* Mo2S3Se, sheet, +0.75% uniaxial strain along a shortest lattice vector: DFT (PBEsol) (remark: doubtful) ionisation energy 5.60 eV
* Zr4Hf2CB5 [#156]: DFT (PBEsol) V/N 13.9 Å3/atom